Calculated properties

[PBEsol on r2SCAN+rVV10 geometries] a free-standing (010) film of 6 cation layers cut from monoclinic (P21/c) ZrO2, with 1 × (3 O replaced by 2 N) on each face per 27 Å² cell (remark: not checked against measurements): surface formation energy (mean of both faces, relative to the crystal and free NH3 and H2O at 0 K) = 4.4 J/m^2, ΔE vs. bulk m-phase (P21/c) and free NH3 and H2O at 0 K = 1235.8 meV per cation, energy to replace 3 O of the bare film with 2 N, using NH3 and producing H2O (negative if favored) = 5.188 eV